First-principles data

compound  symmetry  theory  shear modulus (VRH average) [GPa]  Young's modulus (Voigt–Reuss–Hill average) [GPa]  Poisson's ratio from the Hill-averaged bulk and shear moduli  Vickers hardness (empirical model) [GPa]  v_L (polycrystal) [km s⁻¹]  S-wave velocity of the polycrystalline material [km s⁻¹]
ordered In0.25Ga0.75N  No. 8  MACE-MPA-0 (machine-learned potential)  84.06  210.4  0.252  12.69  6.369  3.670